DFT results

trigonal CdYCsI$_{6}$ in P312, No. 149; r2SCAN+rVV10; volume: 48.6 Å³ per atom
tetragonal AgPd$_{2}$Ni in P4/mmm, No. 123; r2SCAN; density: 10.9 g/cm³
orthorhombic U$_{2}$PaO$_{8}$ in Pmma, No. 51; r2SCAN; electrons per atom (filled shells, U 5f): 2.5; band centre from the valence band top (filled shells, U 5f): -2.92 eV; electrons per atom (filled shells, O 2p): 4.5; band centre from the valence band top (filled shells, O 2p): -3.70 eV
orthorhombic CoReB in Pnma, No. 62; r2SCAN; interband ε2 (0.5 eV): 81; interband ε2 (0.75 eV): 42; interband ε2 (1 eV): 47; interband ε2 (1.25 eV): 46; interband ε2 (1.5 eV): 51; interband ε2 (2 eV): 37
monoclinic Sn$_{2}$CaBa$_{2}$Sb$_{4}$ in C2/m, No. 12; r2SCAN+rVV10 (remark: metallic, and in good metals electrons carry most of the heat); bulk over shear modulus: 2.39; longitudinal sound speed: 2.84 km/s; transverse sound speed: 1.47 km/s; mean sound speed: 1.65 km/s; Debye temperature: 152 K; minimum lattice thermal conductivity: 0.31 W/(m K)
ScCu3 in Pm-3n; r2SCAN (remark: elastically unstable); density: 7.07 g/cm³
rhombohedral InHoSe$_{2}$ in R-3m, No. 166; r2SCAN+rVV10; distance to the next valence band: 1.57 eV
rhombohedral SmPm$_{4}$Ce$_{3}$N$_{8}$ in R-3m, No. 166; HSE06 (remark: 4f moments left out); sizes of the largest moments within atomic spheres (Ce): 0.82 μB
rhombohedral NpHo$_{3}$K$_{3}$S$_{8}$ in R-3m, No. 166; r2SCAN+rVV10; net moment without 4f moments: 0.00 μB per formula unit
tetragonal RhLaN in P4$_{2}$/mmc, No. 131; r2SCAN; volume: 18.0 Å³ per atom
KCaPrBr6 in P-31c; r2SCAN+rVV10; electron mass (in the ab plane): 3.5 m_e; electron mass (along c): 11 m_e
monoclinic Th$_{2}$Li$_{3}$NaSe$_{6}$ in C2/m, No. 12; HSE06; calculated band gap: 2.18 eV